GGA-PBEsol run on Y3InS in Pm-3m finished: calculated bandgap energy = 0.0 eV
PET-OMAD-S (machine-learned potential) run on Mg2PtAuSb2 in P-4m2 finished: G_H = 35.55 GPa, isotropic Young's modulus in the Voigt–Reuss–Hill (VRH) scheme = 93.10 GPa, highest Γ-point phonon frequency of the simulation cell = 242.9 cm-1, ΔE_mix vs. F-43m MgPtSb and F-43m MgAuSb = -16.31 meV atom⁻¹, isotropic Poisson ratio (VRH) = 0.309, longitudinal wave velocity of the polycrystalline aggregate = 3.817 km s⁻¹
GGA-PBEsol run on NiZn4Cu2 in I4/mmm finished: density of states N(E) averaged over approximately E_F ± 0.2 eV = 0.292 states/eV per atom
rMS-RPBEl run on Hf2Zr2O in P-3m1 finished: ΔH_f = -0.9 eV/atom